Simulation summary

Calculations on TiV2Se6 (C2/m) with r2SCAN+rVV10 yield a net spin moment of 0.25 μB per atom. Calculations on C₃H₆KNO₅ (P2₁/c) with r2SCAN+rVV10 yield a stiffness coefficient c46 of 0.6 GPa. Calculations on Fe₃Ni₂₀B₆ (Fm-3m) with r²SCAN yield a bulk modulus K of 242 GPa. With r²SCAN, we obtain for CaNi₂Ga₃ (P6/mmm) a number of electrons in occupied 3d states per Ni atom of 8.9, an occupied Ni 3d band center relative to the Fermi level of -1.87 eV, a number of electrons in occupied 4s states per Ga atom of 1.1, an occupied Ga 4s band center relative to the Fermi level of -6.97 eV, a number of electrons in occupied 4p states per Ga atom of 2.6 and an occupied Ga 4p band center relative to the Fermi level of -3.53 eV.